Relaxed structures from a DFT study of SiHCl3 adsorbed on Si0.5Ge0.5(100), with OH on each dimer's Si and H on its Ge, on alternate sides of the row

They can include metastable forms and reference structures, such as a clean host or a free molecule. Learned potentials proposed many of the starting structures, and made any amorphous part.

A slab (Cl3Ge28H25O4Si29), relaxed in r2SCAN+rVV10 with the first 32 atoms held:
89
Lattice="11.0667 0 0 0 11.0667 0 0 0 32" pbc="T T F"
H 3.598 0.842 5.015
H 9.121 0.841 5.006
H 4.704 1.916 5.021
H 10.257 1.954 5.036
H 0.807 3.582 5.037
H 6.372 3.599 5.017
H 1.93 4.685 5.029
H 7.483 4.721 5.046
H 9.133 6.326 5.044
H 3.584 6.371 5
H 4.724 7.489 5.036
H 10.237 7.505 5.044
H 0.831 9.102 5.049
H 6.342 9.119 5.042
H 1.928 10.234 5.017
H 7.467 10.225 5.018
Ge 2.767 0 5.959
Ge 8.3 0 5.959
Si 0 2.767 5.959
Ge 5.533 2.767 5.959
Ge 2.767 5.533 5.959
Si 8.3 5.533 5.959
Si 0 8.3 5.959
Si 5.533 8.3 5.959
Si 1.383 1.383 7.343
Ge 6.917 1.383 7.343
Si 4.15 4.15 7.343
Ge 9.683 4.15 7.343
Si 1.383 6.917 7.343
Si 6.917 6.917 7.343
Ge 4.15 9.683 7.343
Ge 9.683 9.683 7.343
Si 2.724 2.808 8.674
Si 0.047 5.517 8.702
Ge 5.539 5.526 8.722
Ge 2.755 8.274 8.742
Si 8.257 8.307 8.687
Si 5.548 11.052 8.714
Ge -0.001 0.042 8.761
Ge 8.333 2.737 8.788
Ge 4.119 1.39 9.988
Ge 9.661 6.905 9.988
Si 1.364 4.129 10.128
Si 6.935 4.154 10.069
Si 1.395 9.695 10.058
Si 9.717 1.395 10.228
Ge 4.166 6.912 10.215
Ge 6.909 9.676 10.164
Ge 5.535 2.77 11.387
Si 8.284 5.541 11.361
Ge 11.049 8.324 11.376
Si 2.771 11.053 11.352
Ge 8.339 -0.001 11.641
Si 0.037 2.764 11.572
Ge 2.727 5.487 11.606
Si 5.544 8.306 11.62
Si 1.456 1.288 12.81
Si 6.984 6.848 12.83
Si 4.089 9.76 12.817
Ge 9.638 4.229 12.853
Ge 1.291 6.972 12.927
Si 9.767 9.612 12.925
Ge 6.83 1.427 12.962
Ge 4.207 4.08 12.957
Si 4.993 0.415 14.127
Ge 3.261 2.161 14.143
Ge 7.756 3.353 14.146
Si 6.032 5.105 14.114
Si 10.533 6.026 14.143
Ge 8.799 7.771 14.118
Ge 2.277 8.868 14.103
Si 0.516 10.584 14.063
H 2.815 2.489 15.583
H 8.159 3.062 15.602
O 5.554 5.545 15.638
H 8.362 8.131 15.551
H 2.668 8.537 15.553
O 5.318 10.867 15.626
O 0.089 11.012 15.617
O 10.872 5.48 15.67
H 8.524 0.475 15.791
H 0.697 0.534 16.077
H 6.13 6.145 16.12
H 5.659 0.394 16.306
H 0.284 6.077 16.252
Si 8.731 0.657 17.228
Cl 10.123 2.073 17.672
Cl 6.954 1.328 18.029
Cl 9.193 9.972 18.14

A slab (Cl3Ge28H25O4Si29), relaxed in r2SCAN+rVV10 with the first 32 atoms held:
89
Lattice="11.0667 0 0 0 11.0667 0 0 0 32" pbc="T T F"
H 3.598 0.842 5.015
H 9.121 0.841 5.006
H 4.704 1.916 5.021
H 10.257 1.954 5.036
H 0.807 3.582 5.037
H 6.372 3.599 5.017
H 1.93 4.685 5.029
H 7.483 4.721 5.046
H 9.133 6.326 5.044
H 3.584 6.371 5
H 4.724 7.489 5.036
H 10.237 7.505 5.044
H 0.831 9.102 5.049
H 6.342 9.119 5.042
H 1.928 10.234 5.017
H 7.467 10.225 5.018
Ge 2.767 0 5.959
Ge 8.3 0 5.959
Si 0 2.767 5.959
Ge 5.533 2.767 5.959
Ge 2.767 5.533 5.959
Si 8.3 5.533 5.959
Si 0 8.3 5.959
Si 5.533 8.3 5.959
Si 1.383 1.383 7.343
Ge 6.917 1.383 7.343
Si 4.15 4.15 7.343
Ge 9.683 4.15 7.343
Si 1.383 6.917 7.343
Si 6.917 6.917 7.343
Ge 4.15 9.683 7.343
Ge 9.683 9.683 7.343
Si 2.722 2.809 8.676
Si 0.046 5.518 8.704
Ge 5.538 5.528 8.72
Ge 2.755 8.273 8.739
Si 8.257 8.305 8.69
Si 5.547 11.051 8.715
Ge 0.002 0.042 8.76
Ge 8.334 2.739 8.785
Ge 4.115 1.387 9.99
Ge 9.662 6.905 9.996
Si 1.363 4.134 10.133
Si 6.937 4.158 10.064
Si 1.397 9.693 10.056
Si 9.72 1.4 10.222
Ge 4.161 6.91 10.214
Ge 6.905 9.672 10.166
Ge 5.534 2.776 11.377
Si 8.284 5.535 11.367
Ge 11.054 8.327 11.38
Si 2.772 11.045 11.355
Ge 8.344 0.002 11.627
Si 0.036 2.769 11.575
Ge 2.721 5.495 11.617
Si 5.534 8.3 11.622
Si 1.451 1.284 12.805
Si 6.974 6.84 12.829
Si 4.082 9.748 12.83
Ge 6.841 1.435 12.936
Ge 9.637 4.228 12.87
Ge 1.29 6.985 12.947
Si 9.772 9.628 12.917
Ge 4.21 4.081 12.957
Si 5.02 0.41 14.098
Ge 3.282 2.135 14.107
Si 6.035 5.094 14.124
Si 10.502 6.062 14.139
Ge 8.777 7.798 14.096
Ge 2.259 8.888 14.134
Si 0.492 10.615 14.092
Ge 7.763 3.335 14.169
H 8.36 8.142 15.54
O 0.02 0.011 15.611
H 2.87 2.392 15.566
H 8.166 2.987 15.614
O 5.527 5.548 15.637
H 2.664 8.539 15.576
O 5.367 10.921 15.621
O 10.79 5.582 15.703
H 2.433 4.812 15.913
H 0.551 0.683 16.052
H 6.11 6.121 16.143
H 5.798 0.466 16.223
H 10.891 6.279 16.36
Si 2.182 4.469 17.312
Cl 0.737 3.04 17.508
Cl 3.882 3.777 18.189
Cl 1.586 6.142 18.325

A slab (Cl3Ge28H25O4Si29), relaxed in r2SCAN+rVV10 with the first 32 atoms held:
89
Lattice="11.0667 0 0 0 11.0667 0 0 0 32" pbc="T T F"
H 3.598 0.842 5.015
H 9.121 0.841 5.006
H 4.704 1.916 5.021
H 10.257 1.954 5.036
H 0.807 3.582 5.037
H 6.372 3.599 5.017
H 1.93 4.685 5.029
H 7.483 4.721 5.046
H 9.133 6.326 5.044
H 3.584 6.371 5
H 4.724 7.489 5.036
H 10.237 7.505 5.044
H 0.831 9.102 5.049
H 6.342 9.119 5.042
H 1.928 10.234 5.017
H 7.467 10.225 5.018
Ge 2.767 0 5.959
Ge 8.3 0 5.959
Si 0 2.767 5.959
Ge 5.533 2.767 5.959
Ge 2.767 5.533 5.959
Si 8.3 5.533 5.959
Si 0 8.3 5.959
Si 5.533 8.3 5.959
Si 1.383 1.383 7.343
Ge 6.917 1.383 7.343
Si 4.15 4.15 7.343
Ge 9.683 4.15 7.343
Si 1.383 6.917 7.343
Si 6.917 6.917 7.343
Ge 4.15 9.683 7.343
Ge 9.683 9.683 7.343
Si 2.723 2.811 8.673
Si 0.049 5.518 8.702
Ge 5.536 5.53 8.721
Ge 2.754 8.275 8.743
Si 8.257 8.305 8.688
Si 5.546 11.052 8.714
Ge 0.002 0.039 8.762
Ge 8.333 2.737 8.787
Ge 4.115 1.391 9.987
Ge 9.665 6.905 9.989
Si 1.369 4.137 10.13
Si 6.934 4.158 10.063
Si 1.398 9.694 10.065
Si 9.719 1.394 10.224
Ge 4.165 6.915 10.219
Ge 6.903 9.67 10.163
Ge 5.531 2.778 11.379
Si 8.284 5.539 11.355
Ge 11.053 8.32 11.384
Si 2.771 11.058 11.359
Si 0.041 2.768 11.562
Ge 2.729 5.497 11.619
Si 5.539 8.305 11.631
Ge 8.337 11.059 11.627
Si 1.452 1.298 12.81
Ge 9.643 4.228 12.838
Si 6.989 6.841 12.833
Si 4.085 9.766 12.833
Ge 6.831 1.426 12.934
Si 9.76 9.611 12.919
Ge 4.214 4.083 12.966
Ge 1.291 6.979 12.953
Si 5.005 0.43 14.12
Ge 3.26 2.165 14.143
Ge 7.788 3.317 14.142
Si 6.072 5.073 14.108
Ge 8.8 7.77 14.121
Ge 2.246 8.91 14.108
Si 0.475 10.621 14.071
Si 10.525 6.016 14.15
H 2.821 2.497 15.583
H 8.186 2.985 15.591
H 8.36 8.127 15.554
H 2.64 8.621 15.565
O 5.369 10.929 15.635
O 11.062 11.057 15.598
O 10.83 5.425 15.662
O 5.646 5.507 15.658
H 2.997 6.058 15.822
H 0.588 0.565 16.091
H 6.234 6.123 16.106
H 5.878 0.444 16.206
H 0.104 6.029 16.333
Si 3.198 6.296 17.251
Cl 4.602 7.717 17.64
Cl 1.426 7.017 18.017
Cl 3.642 4.579 18.231

A slab (Cl3Ge28H25O4Si29), relaxed in r2SCAN+rVV10 with the first 32 atoms held:
89
Lattice="11.0667 0 0 0 11.0667 0 0 0 32" pbc="T T F"
H 3.598 0.842 5.015
H 9.121 0.841 5.006
H 4.704 1.916 5.021
H 10.257 1.954 5.036
H 0.807 3.582 5.037
H 6.372 3.599 5.017
H 1.93 4.685 5.029
H 7.483 4.721 5.046
H 9.133 6.326 5.044
H 3.584 6.371 5
H 4.724 7.489 5.036
H 10.237 7.505 5.044
H 0.831 9.102 5.049
H 6.342 9.119 5.042
H 1.928 10.234 5.017
H 7.467 10.225 5.018
Ge 2.767 0 5.959
Ge 8.3 0 5.959
Si 0 2.767 5.959
Ge 5.533 2.767 5.959
Ge 2.767 5.533 5.959
Si 8.3 5.533 5.959
Si 0 8.3 5.959
Si 5.533 8.3 5.959
Si 1.383 1.383 7.343
Ge 6.917 1.383 7.343
Si 4.15 4.15 7.343
Ge 9.683 4.15 7.343
Si 1.383 6.917 7.343
Si 6.917 6.917 7.343
Ge 4.15 9.683 7.343
Ge 9.683 9.683 7.343
Si 2.724 2.808 8.676
Si 0.05 5.517 8.701
Ge 5.538 5.528 8.722
Ge 2.755 8.272 8.739
Si 8.257 8.307 8.689
Si 5.546 11.055 8.715
Ge 0 0.041 8.761
Ge 8.33 2.737 8.786
Ge 4.119 1.393 9.995
Ge 9.668 6.906 9.985
Si 1.366 4.133 10.131
Si 6.933 4.154 10.068
Si 1.397 9.691 10.055
Si 9.711 1.394 10.224
Ge 4.165 6.914 10.216
Ge 6.906 9.678 10.166
Ge 5.532 2.78 11.396
Si 8.296 5.533 11.35
Ge 11.05 8.327 11.377
Si 2.775 11.042 11.35
Ge 8.333 0.002 11.644
Si 0.03 2.765 11.562
Ge 2.727 5.496 11.614
Si 5.539 8.309 11.623
Si 1.441 1.278 12.783
Si 6.999 6.846 12.805
Si 4.086 9.757 12.838
Ge 9.636 4.223 12.857
Ge 1.291 6.984 12.935
Si 9.766 9.616 12.924
Ge 6.827 1.435 12.966
Ge 4.209 4.095 12.977
Si 4.982 0.433 14.128
Ge 3.236 2.155 14.106
Si 6.065 5.118 14.108
Si 10.534 6.025 14.141
Ge 8.8 7.769 14.111
Ge 2.259 8.886 14.125
Si 0.491 10.61 14.08
Ge 7.769 3.339 14.174
H 2.74 2.429 15.54
H 8.351 8.118 15.544
O 0.02 0.003 15.601
H 8.183 3.011 15.618
O 5.63 5.67 15.619
H 2.658 8.537 15.57
O 10.875 5.47 15.666
O 5.291 10.954 15.662
H 6.165 6.378 15.991
H 0.587 0.626 16.065
H 3.201 4.847 16.059
H 5.448 0.558 16.333
H 0.115 6.11 16.314
Cl 5.106 3.091 17.441
Si 3.592 4.469 17.416
Cl 1.974 3.627 18.333
Cl 4.149 6.096 18.499

A slab (Cl3Ge28H25O4Si29), relaxed in r2SCAN+rVV10 with the first 32 atoms held:
89
Lattice="11.0667 0 0 0 11.0667 0 0 0 32" pbc="T T F"
H 3.598 0.842 5.015
H 9.121 0.841 5.006
H 4.704 1.916 5.021
H 10.257 1.954 5.036
H 0.807 3.582 5.037
H 6.372 3.599 5.017
H 1.93 4.685 5.029
H 7.483 4.721 5.046
H 9.133 6.326 5.044
H 3.584 6.371 5
H 4.724 7.489 5.036
H 10.237 7.505 5.044
H 0.831 9.102 5.049
H 6.342 9.119 5.042
H 1.928 10.234 5.017
H 7.467 10.225 5.018
Ge 2.767 0 5.959
Ge 8.3 0 5.959
Si 0 2.767 5.959
Ge 5.533 2.767 5.959
Ge 2.767 5.533 5.959
Si 8.3 5.533 5.959
Si 0 8.3 5.959
Si 5.533 8.3 5.959
Si 1.383 1.383 7.343
Ge 6.917 1.383 7.343
Si 4.15 4.15 7.343
Ge 9.683 4.15 7.343
Si 1.383 6.917 7.343
Si 6.917 6.917 7.343
Ge 4.15 9.683 7.343
Ge 9.683 9.683 7.343
Si 2.723 2.807 8.674
Si 0.047 5.513 8.701
Ge 5.536 5.531 8.719
Ge 2.753 8.278 8.744
Si 8.256 8.308 8.687
Si 5.548 11.052 8.713
Ge 0.003 0.038 8.763
Ge 8.335 2.737 8.789
Ge 4.117 1.387 9.987
Ge 9.661 6.902 9.981
Si 1.359 4.123 10.13
Si 6.931 4.157 10.06
Si 1.4 9.698 10.071
Si 9.72 1.391 10.229
Ge 4.167 6.918 10.216
Ge 6.911 9.68 10.166
Si 8.275 5.546 11.35
Si 2.77 0.001 11.368
Ge 5.531 2.776 11.374
Ge 11.041 8.321 11.373
Si 0.038 2.752 11.581
Ge 2.727 5.485 11.596
Si 5.541 8.319 11.624
Ge 8.345 11.065 11.646
Si 1.463 1.294 12.844
Ge 9.617 4.218 12.832
Si 6.983 6.857 12.826
Si 4.095 9.775 12.835
Ge 6.83 1.439 12.944
Ge 4.2 4.077 12.946
Ge 1.297 6.972 12.917
Si 9.781 9.613 12.931
Si 5.009 0.441 14.133
Ge 7.729 3.372 14.136
Si 6.013 5.119 14.093
Si 10.524 6.018 14.097
Ge 8.801 7.773 14.12
Ge 2.282 8.861 14.11
Si 0.536 10.574 14.071
Ge 3.264 2.176 14.165
H 0.249 10.929 15.486
H 2.843 2.527 15.599
H 8.082 3.102 15.605
O 10.869 5.394 15.623
O 5.531 5.556 15.618
H 8.384 8.109 15.565
H 2.67 8.512 15.556
O 5.398 10.938 15.639
H 10.858 3.668 15.887
O 10.832 2.688 15.961
H 6.114 6.141 16.11
H 5.921 0.449 16.203
H 0.264 5.964 16.246
Cl 8.872 0.591 16.869
Si 10.267 2.021 17.303
Cl 0.69 1.103 18.33
Cl 9.404 3.421 18.506

A slab (Cl3Ge28H25O4Si29), relaxed in r2SCAN+rVV10 with the first 32 atoms held:
89
Lattice="11.0667 0 0 0 11.0667 0 0 0 32" pbc="T T F"
H 3.598 0.842 5.015
H 9.121 0.841 5.006
H 4.704 1.916 5.021
H 10.257 1.954 5.036
H 0.807 3.582 5.037
H 6.372 3.599 5.017
H 1.93 4.685 5.029
H 7.483 4.721 5.046
H 9.133 6.326 5.044
H 3.584 6.371 5
H 4.724 7.489 5.036
H 10.237 7.505 5.044
H 0.831 9.102 5.049
H 6.342 9.119 5.042
H 1.928 10.234 5.017
H 7.467 10.225 5.018
Ge 2.767 0 5.959
Ge 8.3 0 5.959
Si 0 2.767 5.959
Ge 5.533 2.767 5.959
Ge 2.767 5.533 5.959
Si 8.3 5.533 5.959
Si 0 8.3 5.959
Si 5.533 8.3 5.959
Si 1.383 1.383 7.343
Ge 6.917 1.383 7.343
Si 4.15 4.15 7.343
Ge 9.683 4.15 7.343
Si 1.383 6.917 7.343
Si 6.917 6.917 7.343
Ge 4.15 9.683 7.343
Ge 9.683 9.683 7.343
Si 2.726 2.807 8.676
Si 0.049 5.515 8.702
Ge 5.538 5.53 8.721
Ge 2.757 8.274 8.741
Si 8.256 8.307 8.689
Si 5.545 11.052 8.716
Ge 11.064 0.042 8.759
Ge 8.333 2.738 8.787
Ge 4.121 1.393 9.996
Ge 9.661 6.901 9.985
Si 1.369 4.131 10.13
Si 6.935 4.159 10.064
Si 1.395 9.695 10.053
Si 9.713 1.392 10.228
Ge 4.169 6.916 10.219
Ge 6.902 9.673 10.167
Ge 5.549 2.774 11.387
Si 8.284 5.54 11.358
Ge 11.055 8.318 11.367
Si 2.769 11.047 11.352
Si 0.035 2.765 11.565
Ge 2.737 5.488 11.611
Si 5.541 8.307 11.636
Ge 8.33 11.063 11.641
Si 1.456 1.293 12.803
Ge 9.633 4.221 12.844
Si 6.989 6.84 12.838
Si 4.086 9.771 12.833
Ge 1.296 6.975 12.928
Si 9.758 9.597 12.904
Ge 6.841 1.438 12.966
Ge 4.226 4.083 12.961
Si 0.493 10.591 14.033
Si 4.991 0.45 14.111
Ge 3.257 2.17 14.141
Si 6.055 5.094 14.133
Si 10.54 6.013 14.129
Ge 8.814 7.757 14.114
Ge 2.265 8.881 14.115
Ge 7.782 3.337 14.176
H 5.291 0.02 15.504
H 2.813 2.496 15.579
H 8.221 3.02 15.611
O 5.57 5.554 15.65
H 8.404 8.103 15.554
H 2.647 8.562 15.573
O 11.024 11.041 15.569
O 10.882 5.457 15.652
H 9.346 0.023 15.862
O 8.367 0.003 15.966
H 0.538 0.532 16.097
H 6.171 6.113 16.15
H 0.281 6.052 16.245
Si 7.763 10.975 17.447
Cl 6.575 9.33 17.633
Cl 6.616 1.532 17.864
Cl 9.26 10.853 18.823
